Formula & Symmetry & System & Method & Result \\
\hline
CdZn$_{3}$Se$_{3}$Te & #156 & uniaxial [11$\bar{2}$0] strain of +1.5%, laterally clamped & SevenNet-0 (machine-learned potential) & E$_{strained}$ − E$_{unstrained}$ 1.152 meV atom⁻¹; applied uniaxial stress (σ > 0 for tension) 0.935 GPa \\
KNa$_{2}$ZnH$_{5}$ & #71 & biaxially strained by -0.5% in the (001) plane & PBEsol+D3 & E$_{strained}$ − E$_{unstrained}$ 0.340 meV atom⁻¹; average in-plane normal stress (+ tensile, − compressive) -0.375 GPa \\
In4AlN5 & R3m & -4.5% uniaxial strain along [1-100] & GFN1-xTB (tight binding) & E$_{strained}$ − E$_{unstrained}$ 9.429 meV atom⁻¹; applied uniaxial stress (σ > 0 for tension) -4.002 GPa \\
AlBNAs & #160 & biaxially strained by -2% in the (11$\bar{2}$0) plane & MS2 & E$_{strained}$ − E$_{unstrained}$ 12.67 meV atom⁻¹; average in-plane normal stress (+ tensile, − compressive) -8.352 GPa \\
CsRbCd$_{2}$P$_{2}$ & #99 & biaxially strained by -0.8% in the (001) plane & rev-vdW-DF2 & E$_{strained}$ − E$_{unstrained}$ 0.699 meV atom⁻¹; average in-plane normal stress (+ tensile, − compressive) -0.491 GPa \\
AgF & #194 & biaxially strained by +2.4% in the (0001) plane & r²SCAN & E$_{strained}$ − E$_{unstrained}$ 1.989 meV atom⁻¹; average in-plane normal stress (+ tensile, − compressive) 0.884 GPa \\
SrCaGe$_{2}$Se$_{4}$ & #10 & biaxially strained by +1.2% in the (001) plane & optB88-vdW & E$_{strained}$ − E$_{unstrained}$ 1.827 meV atom⁻¹; average in-plane normal stress (+ tensile, − compressive) 0.938 GPa \\
Na$_{4}$H$_{2}$O$_{2}$BrCl & #6 & -3% uniaxial strain parallel to [010] & r²SCAN & E$_{strained}$ − E$_{unstrained}$ 2.918 meV atom⁻¹; applied uniaxial stress (σ > 0 for tension) -1.987 GPa \\
CdHgZn$_{2}$S$_{4}$ & #111 & +5.4% [110]/[001] shear strain & Stillinger-Weber (force field) & E$_{strained}$ − E$_{unstrained}$ 5.836 meV atom⁻¹; tangential stress 1.657 GPa \\
Ga$_{2}$AsSb & #115 & biaxially strained by +0.75% in the (001) plane & GGA-PBEsol & E$_{strained}$ − E$_{unstrained}$ 0.735 meV atom⁻¹; average in-plane normal stress (+ tensile, − compressive) 0.700 GPa \\
Ca$_{3}$Cu$_{2}$Zn$_{2}$P$_{4}$ & #164 & uniaxial [0001] strain of -4.5%, laterally clamped & PET-MAD-S 1.6 (machine-learned potential) & E$_{strained}$ − E$_{unstrained}$ 13.54 meV atom⁻¹; applied uniaxial stress (σ > 0 for tension) -5.314 GPa \\
ScAgSe$_{2}$ & #160 & +1.5% uniaxial strain parallel to [0001] & PET-OMat-S+D3(BJ) (machine-learned potential) & E$_{strained}$ − E$_{unstrained}$ 1.292 meV atom⁻¹; applied uniaxial stress (σ > 0 for tension) 1.251 GPa \\